First-principles data

With r²SCAN, we obtain for Y on Al's site next to a vacancy of O in alpha-Al2O3 in R-3c (net spin 0 μB at charge +2 and 1 μB at charge +1, in a metastable form at charge +1) (remark: such energies were too low in their lab check) a vertical emission energy if radiative (electron capture at charge +2) of 2.80 eV, a vertical photoionization energy (electron release from charge +1) of 5.65 eV, a vertical emission energy if radiative (hole capture at charge +1) of 1.50 eV and a vertical photoionization energy (hole release from charge +2) of 4.35 eV.